r2SCAN+rVV10 with HSE06 band edges gives a Bi vacancy defect in Ba2CaBi2 (Cmc21, orthorhombic) (site 4a at 0 0.18 0.74) a N_unpaired (q = +2) of 1, a N_unpaired (q = +1) of 0.00 and a N_unpaired (q = 0) of 1.
r2SCAN with HSE06 band edges gives B substituting for Ta in B-Ta2O5 (C2/c, monoclinic) a N_unpaired (q = +4) of 0.00, a N_unpaired (q = +3) of 1, a N_unpaired (q = +2) of 0.00, a N_unpaired (q = +1) of 1, a N_unpaired (q = 0) of 0.00 and a N_unpaired (q = -2) of 0.00.
r2SCAN+rVV10 gives Mo2SeS3 (P3m1, trigonal) a nearest-neighbour Mo–S distance of 2.40 angstrom and a nearest-neighbour Mo–Se distance of 2.52 angstrom.
r2SCAN on a learned potential's paths predicts that vacancy-mediated Fe self-diffusion in bcc Fe (Im-3m, cubic) (path: the easiest) has a diffusion barrier of 0.60 eV.
r2SCAN+rVV10 gives a (11-20) slab of Cs3Tl2Cl9 (R-3c, rhombohedral) (outermost layer 2 Cl, subsurface 2 Cs) a γ_surf of 0.21 J/m^2.
r2SCAN+rVV10 gives a neutral C vacancy defect in C2H6BaN8O4 (C2/c, monoclinic) (C-rich) a defect formation enthalpy ΔHf of 0.52 eV.
r2SCAN meta-GGA predicts that a (101) slab of CuRhSiS4 (Imma, orthorhombic) (outermost layer Cu, subsurface 3 S, from the bulk band edges) has an ionization potential (IP) of 6.22 eV.
r2SCAN with HSE06 band edges gives Si substituting for Ga in monoclinic GaAlO3 (C2/m, monoclinic) (in the growth that favours it most) a formation energy for EF in the middle of the band gap of -0.46 eV.
r2SCAN meta-GGA gives a (100) slab of LaRu4P12 (Im-3, cubic) (outermost layer LaP4, subsurface 4 P and, on the other side, outermost layer 4 P, subsurface 4 Ru) an avg. surface energy γs of 1.37 J/m^2 and a directionally averaged mean tensile surface stress f of 0.0 N/m.
HSE06 hybrid DFT gives a (101) slab of HgBeS2 (I-42d, tetragonal) (outermost layer half a layer of S, subsurface Hg, from the bulk band edges) an ionization potential (IP) of 6.97 eV.
r2SCAN meta-GGA predicts that a (101) slab of Ti5GeSb2 (I4/mcm, tetragonal) (outermost layer Ti, subsurface Sb) has a γ_surf of 1.53 J/m^2.
HSE06 hybrid DFT predicts that Hf substituting for Si complexed with B substituting for Si in β-Si3N4 (remark: some electrons of B_Si–Hf_Si(-3) may be the host's own; some electrons of Hf_Si(-2) may be the host's own) has a binding energy for EF at the CBM (energy released on pairing) of -0.45 eV.